Simulation summary

compound; symmetry; system; method; remark; result
Sr3PdGa3; #2; neutral Ga vacancy (V_Ga) (next to 2 Ga), supercell size: 28 atoms, reference: pure elements; PBEsol; -; defect formation enthalpy ΔHf 1.0 eV
LaCuO3; Pbcm; (010) surface, 19.0 Å film; r2SCAN; -; theoretical electronic band gap 0.8 eV
SnSi5N8; #6; -; PBEsol; -; mean atomic volume 11 A^3/atom
yttrium iodide; #148; nanosheet, number of layers: 1; rev-vdW-DF2; -; theoretical Eg (direct) 2.993 eV
Y3MnAl3Si2; #189; (10-10) face, 17.7 Å thick film; r2SCAN; not the ground state; work function 3.0 eV
Sc2HfRu3; #164; neutral Ru-on-Hf antisite (Ru_Hf), supercell size: 36 atoms, reference: pure elements; PET-MAD-S 1.6 (machine-learned potential); -; defect formation enthalpy ΔHf 2.6 eV
AlB2-type vanadium diboride; #191; substitutional Na impurity at the vanadium site (Na_V), 1-in-8 replacement; MACE-MPA-0 (machine-learned potential); -; substitution energy E_sub 4.1 eV
Nb4AlSnC2; #187; -; AM05; -; electronic density of states near the Fermi level (within about 0.4 eV) 0.462 states/eV per atom
YMoN3; #11; (110) face, 8.9 Å thick film; HISS+SOC; -; conduction band minimum below the vacuum level 3.5 eV
HfIrCuAl; #216; -; r2SCAN+SOC; -; heat of formation -0.7 eV atom⁻¹
Y3GaO; #63; -; HSE06; -; mean atomic volume 21 A^3/atom
Sc5InAl2; #140; neutral In-on-Sc antisite (In_Sc) (12-fold site), 32 atoms per supercell; MS-B86bl; -; electronic density of states near the Fermi level (within about 0.4 eV) 0.938 states/eV per atom
Ba2Pd6GaAs; #166; neutral Ga self-interstitial (Ga_i), 30 atoms per supercell; HSE06; doubtful: the average over energy may be far from the value at the Fermi level itself, and can even change the other way; electronic density of states near the Fermi level (within about 0.4 eV) 0.233 states/eV per atom
ZrGaAl; #62; neutral Zr self-interstitial (Zr_i), 24 atoms per supercell; PBEsol; -; electronic density of states near the Fermi level (within about 0.4 eV) 0.449 states/eV per atom
Y3CuGa2Al3; P31m; neutral Y-on-Al antisite, 27-atom cell; HSE06; -; electronic density of states near the Fermi level (within about 0.4 eV) 0.362 states/eV per atom
LaRuIn4; #51; -; r2SCAN+SOC; doubtful: it includes the strain energy of another functional's geometry; heat of formation -0.5 eV atom⁻¹